Simulation summary

Q: What does BEEF-vdW give for trigonal CsKTeF₆ (P312) (+3.6% shear deformation between [0001] and [11-20])?
A: The threshold energy for strong absorption (10 per micrometer) is 4.320 eV, the reflectance (589 nm) is 5.167 %, the n at 589 nm is 1.588, the k (589 nm) is 0.000, the n at 193 nm is 1.779 and the k (193 nm) is 0.083.